Computed values

Compound & Space group & Method & Result \\
\hline
Sc$_{4}$TeS$_{2}$ & Cmcm & r2SCAN+rVV10 & shear elastic modulus 36 GPa; elastic modulus (E) 96 GPa \\
Sr$_{2}$PtN$_{2}$ (strontium platinum nitride) & I4/mmm & r2SCAN+rVV10 & bulk modulus 81 GPa \\
Rb2WO4 & Pnma & r2SCANh & optical dielectric constant 2.48; frequency of the softest optical mode at the Brillouin-zone center -46 cm-1; maximum phonon frequency ω$_{max}$ at Γ (with NAC) 963 cm-1 \\
BiCuO$_{2}$ (bismuth copper oxide) & P2$_{1}$/m & vdW-DF3-opt2 & ΔH$_{f}$ -1.01 eV per atom \\